First-principles data

| crystal | space group | case | functional | remark | computed smallest direct gap [eV] |
|---|---|---|---|---|---|
| ordered Sc₀.₂In₀.₈N | I4̄m2 | - | vdW-DF | - | 0.311 |
| RbBrF | I4/mmm | at the lattice parameters of RbIF | hybrid DFT (HSE06) | - | 3.564 |
| In₃GaP₃As | Pmm2 | at the lattice parameters of In₃GaP₃Sb | DFT (PBEsol) | doubtful: the gap is so narrow that the bands may be crossed or inverted | 0.097 |
| TiSSe | Pmn2₁ | at the lattice parameters of SnSSe | rVV10 | - | 0.510 |
| CaB₂HfO₆ | R3̄c | - | DD-PBE0 | - | 8.472 |
| Ruddlesden-Popper Ba2ZrO4 | I4/mmm | -1.5% biaxial strain in the (001) plane | mBJ | - | 4.330 |
| lithium aluminum iodide (LiAlI₄) | I4̄ | - | DD-RSH-CAM | - | 6.164 |
| Sr₄Sb₂O | I4mm | uniaxial [001] strain of -1% | hybrid DFT (HSE06) | - | 1.665 |